Compound	Symmetry	Case	Method	Remark	Result
Y3ScO6	R-3	O vacancy, site 18f at 0.03 0.21 0.4	DD-RSH-CAM	further charges may be stable	transition level above valence band (+2/+1) 4.15 eV; transition level below conduction band (+2/+1) 3.39 eV; transition level above valence band (+1/0) 5.24 eV; transition level below conduction band (+1/0) 2.30 eV; transition level above valence band (0/-1) 6.87 eV; transition level below conduction band (0/-1) 0.67 eV
InTeCl	P21/c	(100) surface, ending in TeCl over In, from the bulk band edges	r2SCAN+rVV10	-	electron affinity 4.33 eV
orthorhombic NaIO2F2(111) surface	Cmcm	top layer half a plane of NaF2, then O, from the bulk band edges	r²SCAN	-	electron affinity 2.56 eV
hexagonal Al3ScC3	P6_3/mmc	Al monovacancy, Wyckoff position 4f (1/3, 2/3, 0.63), most favorable growth conditions for the defect	r2SCAN with HSE06 band edges	-	formation energy with Fermi level at valence band top (charge +3) 3.35 eV; formation energy with Fermi level at valence band top (charge +1) 4.68 eV; formation energy with Fermi level at valence band top (charge -3) 4.59 eV